According to r²SCAN-D4/SMD//B3LYP-D4 with no outer waters, the aqueous equilibrium [AsO2(H3SiO4)(OH)]⁻ + H4SiO4 ⇌ [AsO2(H3SiO4)2]⁻ + H2O (ligand, in any protonation state: silicate) (remark: not checked against measurements, and ωB97M-V/SMD's mean absolute error on binding constants is 9.3 log units) has a log K at 25 °C of -0.7.

At the optB88-vdW on rev-vdW-DF2 geometries level, an ordered monolayer of the thiol C6H6S (R-SH → RS* + ½ H2, R = phenyl) on bare Ni(111) (3.85 molecules per nm², 2 per cell) (remark: this kind of calculation missed its lab check; such changes were mostly too negative; noisy by about 0.05 eV; a ring has leant over, and binds through its carbons) shows a coating-induced work function change of -1.66 eV.

According to DFT-HSE06, a W monovacancy paired with C on the S site (VW–CS) in 2H-tungsten(IV) sulfide (2H polytype, at the measured lattice, charge 0, C1 symmetry, local vibrational mode: the 2nd highest of 6, mainly a stretch of S-C) has an ω<sub>harm</sub> of 802 1/cm.

According to DFT-HSE06, N on P's site next to a vacancy of Ga in zinc-blende GaP (F-43m) (in its lowest form at each charge) (remark: not checked against measurements) has a lowest of the three principal elastic dipole components, charge -2, Fermi level pinned to the VBM (positive = lattice dilation) of -18.9 eV, an intermediate principal value of the elastic dipole tensor (positive = expansive) for charge state -2, Fermi level at the VBM of -13.7 eV and a maximum principal elastic dipole, charge -2, E<sub>F</sub> − E<sub>VBM</sub> = 0 (positive for expansion) of -5.7 eV.